Computed values

Formula, Space group, System, Method, Volume [Å³ per atom]
Zn5CaO6, "P31m, #157", -, PBE, 13
AgLiTa2O6, R3, -, PBE, 12
BiZrBaNaO6, "F-43m, #216", -1.2% (001) biaxial strain, PBE, 14
Pb4SnS4Te, R3m, +3% uniaxial strain along [010], PBEsol, 27